GGA-PBEsol gives the (10-11) surface of SrAg2Te2 [P-3m1] (10.6 Å film) an electron affinity χ of 3.24 eV.
DFT-LDA predicts that a 2D sheet of monoclinic In2SSe2 [C2/m] (1-layer) (remark: doubtful: it includes the strain energy of another functional's geometry) has a formation energy of -0.47 eV/atom.
HSE06 hybrid DFT predicts that substitutional Fe on the Sn site (Fe_Sn) (site 2 of 2) in tetragonal ordered Hg0.5Zn0.5SnSb2 [I-4] (1/8 substitution) has a substitution energy E_sub of 1.23 eV.
HSE06 hybrid DFT predicts that the (110) surface plane of monoclinic PbCO2Cl [C2/m] (t_film = 4.1 Å) has a theoretical band-gap energy of 4.54 eV.
sX-LDA predicts that monoclinic ordered Sr2Si0.5Ge0.5O4 [Pc] has a theoretical band-gap energy of 5.49 eV.
HSE06 hybrid DFT gives substitutional As on the S site (As_S) in tetragonal Ag2CuSbS4 [I-42m] (1/16 substitution) an electronic DOS in a window of about ±0.4 eV centered on the Fermi energy of 0.112 states/eV per atom.
r2SCAN meta-GGA gives substitutional Na on the Hf site (Na_Hf) in hexagonal ordered Hf0.5Ti0.5As0.5P0.5 [P-6m2] (1/8 substitution) a substitution energy E_sub of 2.37 eV.
PET-OMAD-S (machine-learned potential) predicts that hexagonal Sc6RuTe2 [P-62m] has an average volume per atom of 21.2 Å³/atom.
r2SCAN meta-GGA gives the (110) surface plane of monoclinic Sn2Zr3Se8 [C2/m] (t_film = 20.0 Å) a theoretical minimum direct energy gap of 0.896 eV.
rMS-RPBEl gives trigonal MgYCuP2 [P3m1] a theoretical band-gap energy of 0.43 eV.
r2SCAN meta-GGA gives Bi3AsS3 [P21/m] a cell length a of 8.330 angstrom, a b lattice parameter of 4.130 angstrom and a lattice parameter c of 11.63 angstrom.
rev-vdW-DF2 predicts that Ta substituting for Ba in trigonal BaSi2 [P-3m1] (1 in 9) (remark: doubtful: it includes the strain energy of another functional's geometry) has a substitution energy E_sub of 3.00 eV.
HSE06 hybrid DFT predicts that tetragonal Cs2SnCl2I2 [I4/mmm] has a theoretical minimum direct energy gap of 2.282 eV. In the lab, Cs2SnCl2I2 (I4/mmm) shows an optical gap of 2.62 eV (powder, diffuse reflectance).
r2SCAN+SOC predicts that the (11-20) surface plane of hexagonal BaPtZn [P-6m2] (t_film = 13.2 Å) has a workfunction of 2.79 eV.
DFT-LDA predicts that Se substituting for Cl in SrH4O2Cl2 [C2/c] (1 in 8) has a total magnetization of the cell of 1 μ_B and a largest local spin magnetic moment μ_spin of 0.668 μ_B.
HSE06 hybrid DFT predicts that substitutional Ge on the P site (Ge_P) (8-fold site) in monoclinic Sr3Cd2P4 [C2/m] (1/16 substitution) (remark: doubtful) has a total magnetization of the cell of 0.500 μ_B and a largest local spin magnetic moment μ_spin of 0.053 μ_B.